{"formula": "orthorhombic Al1 Au2 La6", "sg": "Immm", "xc": "r2SCAN", "mean Bader basin volume (La) [Å³]": 30.3, "mean Bader basin volume (Au) [Å³]": 32.8, "mean Bader basin volume (Al) [Å³]": 38.7}
{"formula": "DyCr2Si2", "sg": "I4/mmm", "xc": "r2SCAN", "mean Bader basin volume (Dy) [Å³]": 16.4, "mean Bader basin volume (Cr) [Å³]": 13.4, "mean Bader basin volume (Si) [Å³]": 20.6}